DFT results

Crystal & Symmetry & System & Theory & Remark & Result \\
\hline
Mn_3/θ-TaN(0001) with 1 ML NH occupying the next N sites & - & - & GGA-PBEsol & an idealized termination; the same calculation in r2SCAN+rVV10 missed its lab check; reactions weren't searched for, so a lower one may exist & energy of a form that breaks surface bonds, relative to the lowest intact form -2.02 eV \\
amorphous HfO$_{2}$ film on amorphous In$_{2}$O$_{3}$ & - & In atom (bonded to 5 O at 2.03 to 2.28 Å; 4.2 Å from the defect's centre; 3.1 Å into the amorphous In2O3 from the interface) at an O vacancy with added N (charge +5; 0.4 Å into the amorphous In2O3 from the interface) in a stack & r²SCAN ΔSCF on HSE06 geometries & atoms' shifts narrowly missed their lab check; one small model of the interface; includes a wider rearrangement of the stack; an unsure alignment; atoms move off their sites; the passivant doesn't stay bonded at the defect; a lower structure may be missing & core-level In 3d binding-energy shift (relative to the same atom without the defect) 0.53 eV \\
2H-MoSe$_{2}$ (P63/mmc) substitutionally doped with silicon to 6.7×10²⁰ cm⁻³ (2.08% of the selenium sites) & - & bulk layered crystal, periodic array of neutral dopants, at the undoped r2SCAN+rVV10 lattice, no spin-orbit coupling & TASK on r²SCAN+rVV10 geometries & not checked against measurements & energy of the conduction valley at 0.25 of the way from K to H relative to the band edge (undoped host) 0.032 eV; change on doping in the energy of the conduction valley at 0.25 of the way from K to H relative to the band edge -0.012 eV; depth of the valence valley at K below the valence band edge (undoped host) 0.330 eV; change on doping in the depth of the valence valley at K below the valence band edge -0.113 eV \\
bare Ir(111) surface & - & band of the Ir-F stretch of F bonded to Ir and Mo (2 modes per cell) at the reacting site after the step MoF6 → MoF5* + F*, 1.0 nm² cell & r²SCAN+rVV10 & such values missed their lab check in r2SCAN+rVV10; the product may have lower forms & harmonic wavenumber of the band's lowest mode 412 cm-1; harmonic wavenumber of the band's highest mode 427 cm-1 \\
interstitial O near the interface of SiO$_{2}$ with the polar 4H-SiC faces, (0001) and (000-1) & - & 0.7 Å into the amorphous SiO2 from interface 1, the Si face, (0001), of 4H-SiC against SiO2, bonded to 1 C + 1 Si at charge +2, bonded to 1 Si at charge -2 & HSE & one site in one model; a metastable level; this method missed its lab check; includes rebonding & vertical level above valence band of 4H-SiC (charge +1 to 0) 2.23 eV; relaxation energy after the vertical transition (charge +1 to 0) 1.79 eV; mass-weighted displacement ΔQ between the charge states (+1/0) 4.3 amu^½ Å \\
aqueous cleavage of the Si-P bond of Si(OH)3-PH2 (a cluster model of phosphorus-doped silicon) by F⁻ & - & 3 further explicit waters, etchant at 1 mol/L, associative path & r²SCAN-D4/SMD//B3LYP-D4 & this method missed its lab check & Gibbs energy of the reactant complex relative to the separated reactants (25 °C) 2.6 kJ/mol; Gibbs energy of the first transition state relative to the separated reactants (Si-F forms, 25 °C) 32.9 kJ/mol; Gibbs energy of the first intermediate relative to the separated reactants (adduct, 25 °C) 22.7 kJ/mol; Gibbs energy of the second transition state relative to the separated reactants (Si-P breaks, 25 °C) 29.0 kJ/mol; Gibbs energy of the second intermediate relative to the separated reactants (with the bond broken and a new group on the center, 25 °C) -1.9 kJ/mol; Gibbs energy of the third transition state relative to the separated reactants (H transfer, 25 °C) -3.0 kJ/mol \\
RhSi & Pnma, orthorhombic & Co diffusion by exchange with a vacancy, on Si's site, paired with a vacancy of Si, axes b < a < c & r²SCAN & - & Bader charge of Co (in the lowest state) 0.37 e; magnetic moment of Co (in the lowest state) 2.14 μB; relaxation volume (in the lowest state) -4.0 Å³; shortest Co-Si distance (in the lowest state) 2.48 Å; shortest Co-Rh distance (in the lowest state) 2.49 Å \\
anatase TiO$_{2}$ (I41/amd) containing 4.6×10²⁰ cm⁻³ substitutional Si on Ti sites (1.56% site fraction) & - & periodic array of neutral dopants, at the undoped r2SCAN lattice, no spin-orbit coupling & LAK on r²SCAN geometries & not checked against measurements & band velocity relative to the undoped band's (corrected for the array's band folding, conduction band, at the level that one electron per dopant would reach) 0.98; spectral weight kept by the unfolded band (conduction band, at the level that one electron per dopant would reach) 98 %; share of the band on Si (conduction band, at the level that one electron per dopant would reach) 0.0 %; share of the band on the replaced atom before doping (conduction band, at the level that one electron per dopant would reach) 1.5 % \\
GaAs (F-43m) with Hg on 1.56% of the Ga sites (3.4×10²⁰ cm⁻³) & - & periodic array of neutral dopants, at the undoped r2SCAN lattice, no spin-orbit coupling & TASK on r²SCAN geometries & not checked against measurements & energy of the conduction valley at L relative to the band edge (undoped host) 0.338 eV; change on doping in the energy of the conduction valley at L relative to the band edge 0.005 eV \\
a 2-atom Ru cluster on α-cristobalite SiO2(101) with 4.9 Cl per nm² & - & lowest form found, unreacted with the surface & r²SCAN+rVV10 & this method missed its lab check; rests on an intact structure that is metastable against reacting with the surface; the flat form may be barely stable, or a saddle; its magnetic state differs between methods & energy per atom relative to the bulk metal 4.88 eV; binding energy per atom against free atoms (positive if bound) 1.79 eV \\
zinc-blende GaSb & F-43m & Si on Sb's site next to a vacancy of Sb, charge 0, C1 symmetry & RPBE at r²SCAN's lattice & - & mean distance from Si to 4 Ga neighbours (for the defect's Si, 64-site cell, one k-point) 2.423 Å \\
bixbyite In$_{2}$O$_{3}$ & Ia$\bar{3}$, cubic & substitutional Tc impurity at the In site, charge +2, spin 1, on the In site with 6 O at a mean 2.19 Å, about C2 symmetry, nucleus: In with 6 O at 2.12 to 2.36 Å, 3.87 Å from the atom with the most spin, mean of 2 alike & HSE & the isotropic part lacks core polarization & isotropic ¹¹⁵In hyperfine coupling a 10.1 MHz; axial ¹¹⁵In hyperfine coupling b (A∥ = a + 2b) 0.99 MHz \\